Computed values

corundum (Al2O3), Al-site Rh (Rh(Al)), charge -1, spin 1/2, about C1 symmetry, nucleus: O with 3 Al at 1.78 to 1.93 Å and 1 Rh at 2.21 Å, 2.21 Å from the atom with the most spin by HSE06 => principal ¹⁷O hyperfine value (smallest in size) -63.7 MHz, principal ¹⁷O hyperfine value (middle in size) -63.8 MHz, principal ¹⁷O hyperfine value (largest in size) -112 MHz, core-polarization part of the isotropic ¹⁷O hyperfine coupling 12.2 MHz